the reaction MoI4* → MoI3* + I* on Si-terminated Mo3Si(110) precovered with 7.4 CH3 per nm² (1.35 nm² cell) was studied in optB88-vdW//rev-vdW-DF2 (remark: the same calculation in rev-vdW-DF2 missed its lab check on clean surfaces' barriers; the layer has a lower arrangement that the search missed; the layer rearranges into a higher form than its reference, and a lower one may exist; only an estimate, as no saddle converged), where its barrier height from the adsorbed reactant to the transition state equals 0.70 eV.

Within RPBE, La₂O₃ (P3̄m1, trigonal) (A-type structure, [21̄1̄0] uniaxial tension, remaining stress components relaxed to zero) (remark: the same calculation in r2SCAN missed its lab check; in r2SCAN an instability sets in before the peak) is found to have an ideal tensile strength (first maximum of the true stress) of 11.5 GPa.

B_i point defect near the SiO₂-on-Si₃N₄ interface (1.1 Å into the amorphous Si3N4 from interface 2, bonded to 1 N + 2 O at charge +3, bonded to 1 N + 1 O + 1 Si at charge -1) was studied in TASK (remark: one site in one model; includes a wider rearrangement of the stack; not converged with the cell's size; the same calculation in HSE06 missed its lab check), where its defect effective U parameter centered on charge state 0 equals -2.26 eV.

Within DFT (PBEsol), the band of the O-H stretch of weakly hydrogen-bonded OH bonded to Hf and Si (one mode per cell) at the reacting site after the step Si-O-H* + HfCl4 → Si-O-HfCl3* + HCl (earlier: SiCl4 binds at O-H and loses Cl as HCl, then H2O replaces the grafted group's Cl with OH, releasing HCl (three times)) on α-cristobalite SiO2(101) with 4.9 single silanols per nm² (1.6 nm² cell) (remark: such values missed their lab check in r2SCAN+rVV10; the product may have lower forms) is found to have a harmonic wavenumber of 3437 cm⁻¹.

Within DD-PBE0 on HSE06 geometries, the (V_O + N_O) complex in B1 MgO (charge +2, spin 1/2, about C2 symmetry, nucleus: Mg with 5 O at 2.08 to 2.13 Å and 1 N at 2.22 Å, 2.22 Å from the atom with the most spin, mean of 2 alike) is found to have a Voronoi spin population of the atom of -0.003 electrons.

Within HSE06 on r²SCAN geometries, an O atom (bonded to 4 In; 3.99 Å from the defect) at interstitial H (charge -1; as H on metal; nearest metals In at 1.9 Å, In at 2.0 Å, In at 2.8 Å, Zn at 3.0 Å and In at 3.2 Å) in amorphous indium zinc oxide with an atomic In:Zn ratio of 5:1 (remark: such values missed their lab check; a learned potential made the glass; usually not the lowest form at this charge; includes a lasting rearrangement of the glass; the sign means little, as η is near 1) is found to have a ¹⁷O QCC (C_Q) of -2.65 MHz.

Within DFT-LDA, (La, Na) co-doped BaZrO₃ perovskite (1 La and 1 Na on Ba sites per 8 f.u.) (lowest-energy arrangement found, stress-free, space group P4̄m2, pseudocubic axes with a ≤ b ≤ c, single domain at 0 K, clamped strain) (remark: the same calculation in r2SCAN+rVV10 missed its lab check) is found to have a mean static relative permittivity of 46.5, a zero-frequency relative permittivity along a of 45.5, a total (electronic + ionic) dielectric constant along b of 45.5 and a zero-frequency relative permittivity for E ∥ c of 48.4.

an unsupported w-ZnO(101̄0) film (P6_3mc, 6 cation layers) ((2×1) slab cell, clean, 1 In-for-Zn and 1 N-for-O substitutions per 34 Å² surface unit cell, dopants in the subsurface cation layer (second from the surface)) was studied in one-shot HSE06 on r²SCAN+rVV10 orbitals and geometries (remark: not checked against measurements; the k-mesh can miss a band edge), where its IE (dopant-side face) equals 6.77 eV, its ionization potential on the side away from the dopants equals 6.78 eV, its electron affinity Eea of the film face nearer the dopant atoms equals 4.62 eV, its EA (far face) equals 4.63 eV and its computed band gap (counting any surface states) equals 2.16 eV.

The (V_Ga + Sn_Ga) complex in wurtzite GaN (charge +1, spin 3/2, about Cs symmetry, nucleus: Ga with 4 N at 1.92 to 1.95 Å, 3.91 Å from the atom with the most spin, mean of 2 alike) was studied in HSE06 hybrid DFT (remark: the ground state is unsure), where its ⁶⁹Ga quadrupole coupling constant equals -14.2 MHz, its electric field gradient asymmetry parameter equals 0.33, its Voronoi spin population of the atom equals -0.005 electrons, its s-projected spin magnetization within the atom's PAW sphere equals -0.006 electrons, its p-projected spin magnetization within the atom's PAW sphere equals -0.011 electrons and its d-orbital spin population in the atom's PAW sphere equals 0.009 electrons.

Within r²SCAN+rVV10 with HSE06 band edges, a Co_Cd center in ordered Mg₀.₇₅Cd₀.₂₅Te (P4̄3m, cubic) (ordered alloy) (remark: spin-orbit coupling matters here, and is left out; less sure for a partly filled d or f shell; a charge may not be stable; the host's gap may be too narrow; this method missed its lab check) is found to have a charge-state transition level (+/0) referenced to the VBM of 0.03 eV and a charge-state transition level (+/0) under the CBM of 2.73 eV.

(O₂)_i in amorphous In–Ga–Zn–O (In:Ga:Zn = 3:1:1) was studied in HSE06 hybrid DFT (remark: a learned potential made the glass; not checked against measurements, and a related check on crystals missed), where its std. dev. over void-side sites of the effective correlation energy U equals 0.38 eV.

Within transition-state theory with Eckart tunneling on ωB97M-V//ωB97X-D3(BJ), the gas-phase protolysis Ir(EtCp)(CO)2 + N2H4 → Ir(NH2NH)(CO)2 + EtCpH (EtCpH: 1-ethylcyclopentadiene) (remark: this method missed its lab check on rates) is found to have a log10 of the high-pressure-limit rate constant (cm³ molecule⁻¹ s⁻¹) at 100 °C of -31.1, a log10 of the high-pressure-limit rate constant (cm³ molecule⁻¹ s⁻¹) at 200 °C of -27.7, a log10 of the high-pressure-limit rate constant (cm³ molecule⁻¹ s⁻¹) at 300 °C of -25.4 and a log10 of the high-pressure-limit rate constant (cm³ molecule⁻¹ s⁻¹) at 400 °C of -23.8.